Calculated properties

Task: estimate the r2SCAN+U+rVV10 result for Ni2SnO5 (nickel tin oxide) (space group C2/c, #15) (remark: the magnetic order is undecided).
Answer: largest atom-resolved magnetic moment 1.24 μB, μ0M 0.29 T, spin polarization ratio at the Fermi energy (absolute value) 100 % and energy of the lowest non-ferromagnetic order relative to the ferromagnetic state 0.0 meV per magnetic atom

Q: What does r2SCAN give for the Ca-Co-Cu compound CaCo3Cu5 (space group P3m1, #156) (remark: the magnetic order is undecided)?
A: The largest atom-resolved magnetic moment is 1.94 μB, the μ0M is 0.52 T, the spin polarization ratio at the Fermi energy (absolute value) is 23 % and the energy of the lowest non-ferromagnetic order relative to the ferromagnetic state is 0.0 meV per magnetic atom.

Q: What does r2SCAN give for the V-Fe-Sn compound V3Fe3Sn4 (space group Cm, #8) (remark: the magnetic order is undecided)?
A: The largest atom-resolved magnetic moment is 2.75 μB, the μ0M is 0.00 T, the spin polarization ratio at the Fermi energy (absolute value) is 0.00 % and the energy of the lowest non-ferromagnetic order relative to the ferromagnetic state is -30 meV per magnetic atom.

Q: What does PBEsol give for K2CoP (potassium cobalt phosphide) (space group Amm2, #38)?
A: The largest atom-resolved magnetic moment is 1.51 μB, the μ0M is 0.00 T and the energy of the lowest non-ferromagnetic order relative to the ferromagnetic state is -38 meV per magnetic atom.

Experiment gives FeSi (phase not stated) a saturation moment per atom of 0.1 μB (5 K, disordered alloy, per Fe atom, magnetisation measurements).
Task: estimate the r2SCAN result for FeSi (iron silicide) (space group C2/m, #12).
Answer: largest atom-resolved magnetic moment 1.86 μB, μ0M 0.70 T, spin polarization ratio at the Fermi energy (absolute value) 14 % and energy of the lowest non-ferromagnetic order relative to the ferromagnetic state 13 meV per magnetic atom

Q: What does r2SCAN+rVV10 give for In2CrTe6 (indium chromium telluride) (space group P1, #1)?
A: The largest atom-resolved magnetic moment is 3.09 μB, the μ0M is 0.00 T and the energy of the lowest non-ferromagnetic order relative to the ferromagnetic state is -27 meV per magnetic atom.

Task: estimate the r2SCAN+rVV10 result for Cr2RuS5 (chromium ruthenium sulfide) (space group P-1, #2).
Answer: largest atom-resolved magnetic moment 2.64 μB, μ0M 0.05 T and energy of the lowest non-ferromagnetic order relative to the ferromagnetic state -105 meV per magnetic atom

Task: estimate the r2SCAN result for the U-Co-Ni compound U4Co3Ni (space group Pmm2, #25) (remark: the magnetic order is undecided).
Answer: largest atom-resolved magnetic moment 0.41 μB, μ0M 0.00 T, spin polarization ratio at the Fermi energy (absolute value) 0.00 % and energy of the lowest non-ferromagnetic order relative to the ferromagnetic state -1 meV per magnetic atom

Task: estimate the r2SCAN+U result for CrV2O2F4 (space group Pmn21, #31).
Answer: largest atom-resolved magnetic moment 2.48 μB, μ0M 0.92 T and energy of the lowest non-ferromagnetic order relative to the ferromagnetic state 3 meV per magnetic atom

Q: What does r2SCAN+U give for CaMnSiO5 (space group C2/c, #15)?
A: The largest atom-resolved magnetic moment is 2.46 μB, the μ0M is 0.00 T and the energy of the lowest non-ferromagnetic order relative to the ferromagnetic state is -24 meV per magnetic atom.

Task: estimate the r2SCAN result for the Co-Pt-Cu compound Co2PtCu2 (space group Pmma, #51) (remark: the magnetic order is undecided).
Answer: largest atom-resolved magnetic moment 2.05 μB, μ0M 0.75 T, spin polarization ratio at the Fermi energy (absolute value) 52 % and energy of the lowest non-ferromagnetic order relative to the ferromagnetic state 0.0 meV per magnetic atom

Task: estimate the r2SCAN+U result for MnFeIn2O6 (space group Ibca) (remark: the magnetic order is undecided).
Answer: largest atom-resolved magnetic moment 4.00 μB, μ0M 0.00 T and energy of the lowest non-ferromagnetic order relative to the ferromagnetic state -14 meV per magnetic atom

Q: What does r2SCAN+U+rVV10 give for CuFe(CO3)2 (space group C2/m, #12)?
A: The largest atom-resolved magnetic moment is 3.42 μB, the μ0M is 0.00 T and the energy of the lowest non-ferromagnetic order relative to the ferromagnetic state is -36 meV per magnetic atom.

Q: What does r2SCAN give for La3Nb2Ge2 (lanthanum niobium germanide) (space group Cmmm, #65) (remark: the magnetic order is undecided)?
A: The largest atom-resolved magnetic moment is 0.21 μB, the μ0M is 0.00 T, the spin polarization ratio at the Fermi energy (absolute value) is 0.00 % and the energy of the lowest non-ferromagnetic order relative to the ferromagnetic state is -3 meV per magnetic atom.

Task: estimate the r2SCAN result for Li6Ba3Fe3Al3As8P (space group Pmmn).
Answer: largest atom-resolved magnetic moment 2.83 μB, μ0M 0.00 T, spin polarization ratio at the Fermi energy (absolute value) 0.00 % and energy of the lowest non-ferromagnetic order relative to the ferromagnetic state -351 meV per magnetic atom

Q: What does r2SCAN give for IrSiO4 (space group P1, #1)?
A: The largest atom-resolved magnetic moment is 0.19 μB, the μ0M is 0.00 T and the spin polarization ratio at the Fermi energy (absolute value) is 0.00 %.

Q: What does r2SCAN give for the Fe-Ga-Sn compound FeGa2Sn (space group Pm, #6)?
A: The largest atom-resolved magnetic moment is 2.74 μB, the μ0M is 0.36 T and the spin polarization ratio at the Fermi energy (absolute value) is 5 %.

Q: What does r2SCAN+U give for FeScTaO5 (iron scandium tantalum oxide) (space group Cmc21, #36)?
A: The largest atom-resolved magnetic moment is 3.41 μB and the energy of the lowest non-ferromagnetic order relative to the ferromagnetic state is -17 meV per magnetic atom.

Q: What does r2SCAN+U give for Na2AgCr2O8 (sodium silver chromium oxide) (space group P-1, #2)?
A: The largest atom-resolved magnetic moment is 0.34 μB, the μ0M is 0.00 T and the energy of the lowest non-ferromagnetic order relative to the ferromagnetic state is -44 meV per magnetic atom.

Task: estimate the r2SCAN result for the Mg-Zr-Cr compound Mg2ZrCr (space group P21/m, #11).
Answer: largest atom-resolved magnetic moment 2.90 μB, μ0M 0.00 T and spin polarization ratio at the Fermi energy (absolute value) 0.00 %

Q: What does r2SCAN give for ZnHfRuO6 (space group P321)?
A: The largest atom-resolved magnetic moment is 1.23 μB, the μ0M is 0.23 T, the spin polarization ratio at the Fermi energy (absolute value) is 100 % and the energy of the lowest non-ferromagnetic order relative to the ferromagnetic state is 12 meV per magnetic atom.

Q: What does r2SCAN give for the La-Mg-Co compound LaMgCo2 (space group Pmma, #51) (remark: the magnetic order is undecided)?
A: The largest atom-resolved magnetic moment is 1.88 μB, the μ0M is 0.45 T, the spin polarization ratio at the Fermi energy (absolute value) is 17 % and the energy of the lowest non-ferromagnetic order relative to the ferromagnetic state is 3 meV per magnetic atom.

Task: estimate the r2SCAN+U result for Fe3MoO6 (iron molybdenum oxide) (space group Pna21, #33).
Answer: largest atom-resolved magnetic moment 3.83 μB, μ0M 0.00 T and energy of the lowest non-ferromagnetic order relative to the ferromagnetic state -255 meV per magnetic atom

Task: estimate the r2SCAN+rVV10 result for Ru2SiO7 (space group C2/c, #15).
Answer: largest atom-resolved magnetic moment 1.06 μB, μ0M 0.00 T and energy of the lowest non-ferromagnetic order relative to the ferromagnetic state -183 meV per magnetic atom